First-principles data

crystal  symmetry  system  theory  remark  result
monoclinic K₂ThSeS₂  C2/m  Th vacancy (V_Th), in the growth environment that most promotes this defect  r2SCAN+rVV10 with HSE06 band edges  further charges may be stable  formation energy at the VBM for charge state +4 0.70 eV; formation energy at the VBM for charge state +3 1.09 eV; formation energy at the VBM for charge state +2 1.07 eV; formation energy at the VBM for charge state +1 2.40 eV; formation energy at the VBM for charge state 0 3.48 eV; formation energy at the VBM for charge state -2 7.12 eV
rock-salt HoSe  Fm3̄m  (111) face, top layer Se, then Ho and, on the other side, top layer Ho, then Se  r2SCAN meta-GGA  -  mean surface energy γ 1.04 J m-2; mean surface stress (fxx + fyy)/2 (tension positive) 0.8 N/m
fresnoite (Ba₂TiSi₂O₈)  -  Si-site P (P_Si), in the growth environment that most promotes this defect  r2SCAN with HSE06 band edges  further charges may be stable  defect formation energy E^f for a mid-gap Fermi level -0.48 eV
ScHfN2  R-3m  (10-14) surface, ending in ScHfN2 over ScHfN2  r2SCAN meta-GGA  -  direction-averaged surface stress (tensile positive) 3.4 N/m
cubic Si  Fd3̄m  migration of the As interstitial, diamond-cubic, q=+1  r2SCAN meta-GGA  In r2SCAN a form with the displaced host atom further from the guest, or the host further rearranged, lies up to 0.1 eV below the lowest compact form  migration barrier for 3D diffusion 0.11 eV
Sr4SeS3  C2/m  (101) surface, ending in Sr4SeS3 over Sr4SeS3  r2SCAN+rVV10  -  Sr surface-atom displacement along the outward normal, referenced to the slab center -0.06 Å; S surface-atom displacement along the outward normal, referenced to the slab center -0.02 Å; Se surface-atom displacement along the outward normal, referenced to the slab center 0.09 Å
orthorhombic AgInS₂  Pna2₁  (010) face, top layer AgInS₂, then AgInS₂, from the bulk band edges  HSE06 hybrid DFT  -  conduction band minimum below the vacuum level 4.82 eV
orthorhombic Ag₂CdSnSe₂S₂  Fmm2  Ag vacancy (V_Ag), in the growth environment that most promotes this defect  r2SCAN+rVV10 with HSE06 band edges  -  formation energy at the VBM for charge state +1 1.00 eV; formation energy at the VBM for charge state 0 0.88 eV; formation energy at the VBM for charge state -1 0.92 eV
zircon-type ZrSiO₄  -  complex formed by Si-site Al and Si-site Al (Al_Si–Al_Si)  PBE0  the host may rearrange around Al_Si–Al_Si(+1)  transition level ε(0/+) measured from the VBM 0.81 eV
triclinic Ni₃Mo₂O₈(SeO₃)  P1̄  (010) face, top layer half a layer of O, then Se, from the bulk band edges  HSE06 hybrid DFT  -  conduction band minimum below the vacuum level 4.66 eV
hexagonal BaGeSi₃O₉  P6̄c2  Ge-site Sb (Sb_Ge)  HSE06 hybrid DFT  -  transition level ε(-/+) measured from the VBM 4.50 eV; transition level ε(-/+) measured down from the CBM 1.50 eV
monoclinic Sb₂S₃  C2/m  Sb-site Sn (Sn_Sb), on the 4i (0.13, 0, 0.49) site  r2SCAN+rVV10 with HSE06 band edges  -  FWHM at 300 K of the luminescence from electron capture by a centre of charge 0 0.40 eV
monoclinic La₄N₂Se₃  C2/c  N vacancy (V_N), in the growth environment that most promotes this defect  r2SCAN+rVV10 with HSE06 band edges  further charges may be stable  defect formation energy E^f for a mid-gap Fermi level -0.60 eV
orthorhombic Ti₃C₂N  Immm  -  r2SCAN meta-GGA  -  shortest Ti–C distance 2.14 Å; shortest Ti–N distance 2.15 Å
rutile SnO2  P42/mnm  In on Sn's site next to Zn on Sn's site  HSE06 hybrid DFT  the host may rearrange around In_Sn–Zn_Sn(0)  magnetic moment (q = 0) 1 μB
CaNbF7  P21/m  (010) surface, ending in F over F and CaNbF3  r2SCAN meta-GGA  -  ESS − EV (filled surface states) 0.21 eV; direction-averaged surface stress (tensile positive) 1.0 N/m
rhombohedral Bi₂ZnZrO₆  R3  Zn-site Al (Al_Zn)  r2SCAN with HSE06 band edges  -  no-phonon line energy for hole trapping by the defect in charge state 0 3.32 eV; Franck–Condon relaxation energy on hole trapping by the 0 charge state 1.55 eV; average phonon energy for hole capture in charge state 0 30 meV; HR factor S, lower limit (h⁺ capture, charge state 0) 51.5; classical barrier ΔEb for non-radiative hole capture in the 0 charge state 0.51 eV; luminescence band maximum for radiative capture of a hole by the defect with charge 0 1.77 eV
tetragonal Cd₃SiO₅  P4/nmm  O-site F (F_O), 2c position, (x, y, z) = (0.25, 0.25, 0.89), growth chemical potentials minimizing the defect's E_form  r2SCAN with HSE06 band edges  further charges may be stable; Its formation energy is below zero at every Fermi level, so either the crystal takes up this defect in bulk, or a competing phase that would limit it isn't listed  defect formation energy E^f for a mid-gap Fermi level -1.50 eV
Pt3Al  I4/mcm  (001) surface, ending in half a plane of Pt over PtAl  r2SCAN meta-GGA  -  direction-averaged surface stress (tensile positive) 1.3 N/m
triclinic Lu₂Ge₂O₇  P1̄  Ge-on-Lu antisite (Ge_Lu), on the 2i (0.23, 0.45, 0.24) site  DD-RSH-CAM  -  transition level ε(-/+) measured from the VBM 4.15 eV; transition level ε(-/+) measured down from the CBM 2.76 eV
monoclinic ordered Ca₃BiAs₀.₅P₀.₅  P2₁/c  As-site C (C_As)  HSE06 hybrid DFT  -  transition level ε(-/0) measured from the VBM 0.63 eV; transition level ε(-/0) measured down from the CBM 0.74 eV
wurtzite-derived Mg₂SbN₃  Cmc2₁  (010) face, top layer Mg₂SbN₃, then Mg₂SbN₃  r2SCAN meta-GGA  -  Sb surface-atom displacement along the outward normal, referenced to the slab center -0.23 Å; N surface-atom displacement along the outward normal, referenced to the slab center -0.06 Å; Mg surface-atom displacement along the outward normal, referenced to the slab center -0.22 Å
rhombohedral TlCaSeCl  R3m  -  r2SCAN+rVV10  -  exfoliation energy normalised by in-plane area 18.2 meV Å⁻²; E_exfoliation 68 meV atom⁻¹; electrostatic potential step across the monolayer 1.49 eV; layer thickness z_max − z_min from atomic coordinates 4.90 Å
monoclinic Ca₃Al₂N₄  C2/c  Al-site Si (Si_Al)  DD-RSH-CAM  -  transition level ε(0/+) measured from the VBM 4.43 eV; transition level ε(0/+) measured down from the CBM 0.06 eV